1. amorphous In-Ga-Zn oxide (In:Ga:Zn = 1:3:6), O atom (bonded to 1 In, 1 Ga and 1 Zn; 1.69 Å from the defect) at interstitial H (charge -1; as a hydroxyl; nearest metals Ga at 2.3 Å, Zn at 2.4 Å, Zn at 2.7 Å, Zn at 2.8 Å and In at 3.0 Å): HSE06 on r2SCAN geometries (remark: such values missed their lab check; a learned potential made the glass; metals trap two of the electrons, and in HSE06 such forms are almost never as stable as charge +1) quadrupole coupling C_Q of ¹⁷O 2.99 MHz
2. clean Ru(0001) surface, C atom (bonded to 2 H and C, and to 2 Ru of the surface) of intact adsorbed (2,4-dimethylpentadienyl)(ethylcyclopentadienyl)ruthenium, coverage 0.99 per nm²: r2SCAN ΔSCF on r2SCAN+rVV10 geometries (remark: not checked against measurements; partly dissociated, with a bond stretched by over 18%) core-level C 1s binding-energy shift (relative to C bonded to 2 H, C and Ru in gaseous Ru(EtCp)(dmpd), after adding the adsorbate-free surface's work function) 0.35 eV, initial-state part of the C 1s shift (relative to C bonded to 2 H, C and Ru in gaseous Ru(EtCp)(dmpd), after adding the adsorbate-free surface's work function) 2.82 eV, final-state (screening) part of the C 1s shift (relative to C bonded to 2 H, C and Ru in gaseous Ru(EtCp)(dmpd), after adding the adsorbate-free surface's work function) -2.47 eV
3. Si3Ge (P-4m2) doped to a level of 7.5×10²⁰/cm³ by replacing 6.25% of its Ge with P, ordered alloy, periodic array of neutral dopants, at the undoped r2SCAN lattice, no spin-orbit coupling: HSE06 on r2SCAN geometries (remark: not checked against measurements) Fermi level above the conduction band edge (undoped host with as many electrons in rigid bands) 0.404 eV, density of states at the Fermi level (undoped host with as many electrons in rigid bands) 4.1e+21 per eV per cm³
4. t-phase Hf0.5Zr0.5O2 (P42/nmc) with 6.25% Gd (cation-site basis) and 1.56% compensating O vacancies (O-site basis), clamped to the polar phase's (111) plane at +2% biaxial strain, in its own lowest orientation, one quasi-random Hf15Zr15Gd2O63 cell: r2SCAN+rVV10 (remark: the tetragonal cell is distorted, and is tetragonal only on average) mean Bader charge of Gd 2.22 e, mean Bader charge of Hf 2.72 e, mean Bader charge of Zr 2.70 e, mean Bader charge of O -1.36 e
5. amorphous InGaZnO4, O atom (bonded to 2 In and 1 Zn; 3.93 Å from the defect) at interstitial H (charge -1; as a hydroxyl; nearest metals Zn at 2.5 Å, Zn at 2.5 Å, Ga at 2.7 Å, In at 2.9 Å and Ga at 3.0 Å): r2SCAN (remark: such values missed their lab check; a learned potential made the glass; it may ionize in a larger cell; metals trap two of the electrons, and in HSE06 such forms are almost never as stable as charge +1) quadrupole coupling C_Q of ¹⁷O 4.88 MHz, field-gradient asymmetry η 0.59
6. single Cl dopant replacing a host atom 3.0 Å under the Mo(100) surface: RPBE on rescaled rev-vdW-DF2 geometries (remark: the same calculation in rev-vdW-DF2 missed its lab check on pure metals) substitution energy (Cl taken from gaseous HCl minus ½ H2, Mo returned to solid Mo) 4.02 eV, segregation energy (from the like site 4.6 Å deep, negative if this site is favored) -0.67 eV
7. a-InGaZnO (In:Ga:Zn = 1:1:4), O atom (bonded to 1 In and 3 Zn; 3.66 Å from the defect) at an O vacancy holding one H (charge +1; as H on metal; the missing O was bonded to 1 Ga and 2 Zn; nearest metals Zn at 1.9 Å, Ga at 1.9 Å, Zn at 2.3 Å, Zn at 3.5 Å and In at 3.6 Å): r2SCAN (remark: not checked against measurements; a learned potential made the glass; without the cell's charged background, about 0.2 eV higher per unit of positive charge; with the core hole its sign may differ) initial-state O 1s binding-energy shift (relative to its element's mean in the defect-free film) -0.19 eV, initial-state O 1s binding-energy shift (relative to the same atom without the defect) 0.10 eV
8. one Pd atom on free-standing monolayer 1T-TiS2 with one S vacancy in the upper face, at the transition state for passing through: r2SCAN+rVV10 height above the sheet's mid-plane -0.15 Å, Bader charge of Pd -0.15 e, Hirshfeld moment of Pd 0.01 μB, net spin moment 1.99 μB, shortest Pd-S distance 2.39 Å, shortest Pd-Ti distance 2.45 Å
9. Re-segregated Mo(110)/TiN(001) coincidence interface, substituting for Mo 3.2 Å from the interface plane, one solute atom per 0.84 nm², matched at 12:10 surface cells, rotated by 26.2°, TiN strained by -1.9% and -4.1%: r2SCAN (remark: not checked against measurements; an idealized interface, with no sites tried inside the TiN) segregation energy from a substitutional site in bulk Mo (negative if bound) -0.21 eV
10. GaN (P63mc) with Ge on 1.39% of the Ga sites (6.1×10²⁰ cm⁻³), periodic array of neutral dopants, at the undoped r2SCAN lattice, no spin-orbit coupling: TASK on r2SCAN geometries (remark: not checked against measurements) Fermi level above the conduction band edge (undoped host with as many electrons in rigid bands) 0.943 eV, density of states at the Fermi level (undoped host with as many electrons in rigid bands) 1.3e+21 per eV per cm³
11. a-InGaZnO (In:Ga:Zn = 3:1:2), In atom (bonded to 5 O; 2.77 Å from the defect) at interstitial H (charge +1; as a hydroxyl; nearest metals Zn at 2.5 Å, In at 2.5 Å, Zn at 2.7 Å, In at 2.8 Å and Ga at 3.5 Å): r2SCAN (remark: not checked against measurements; a learned potential made the glass; includes a lasting rearrangement of the glass; without the cell's charged background, about 0.2 eV higher per unit of positive charge; with the core hole its sign may differ) initial-state In 1s binding-energy shift (relative to its element's mean in the defect-free film) 0.30 eV, initial-state In 1s binding-energy shift (relative to the same atom without the defect) 0.32 eV
12. rhodium in place of an zirconium atom in amorphous Ru50Zr50, mean over sites: PBEsol on r2SCAN geometries (remark: not checked against measurements; a learned potential made the glass; only 1 site gave a value; sites were chosen for an easy hop of the host's atom) binding energy to a neighbouring Zr vacancy (positive if they attract) -0.04 eV